Computed values

PBE gives the (010) face of BaNCSCl [P2_1/m, monoclinic] (film thickness 9.3 Å) an electron affinity of 1.74 eV.

LDA gives a sheet of W2Se3S [Cm] (1 layer) (remark: doubtful) an electron affinity of 3.68 eV.

PBE gives the (11-20) face of LiScTe2 (lithium scandium telluride) [R3m, rhombohedral] (film thickness 6.9 Å) an electron affinity of 4.14 eV.

r2SCAN+D3(BJ) predicts that a sheet of rhombohedral Sb2Te3 [R-3m] (1 layer) has an electron affinity of 4.13 eV.

PBE gives the (11-20) face of InGa2As3 (indium gallium arsenide) [P3m1, trigonal] (film thickness 6.3 Å) an electron affinity of 4.55 eV.

PBEsol predicts that the (11-20) face of SrCdF4 (strontium cadmium fluoride) [R-3m, rhombohedral] (film thickness 7.9 Å) has an electron affinity of 2.64 eV.

HSE06@PBE gives a 2D sheet of MgCaCl4 (magnesium calcium chloride) [P2/m, monoclinic] (2 monolayers) an electron affinity of 2.23 eV.

PBE+D3(BJ) predicts that the (010) face of Ga3AsSb2 [Imm2, orthorhombic] (film thickness 12.9 Å) has an electron affinity of 4.23 eV.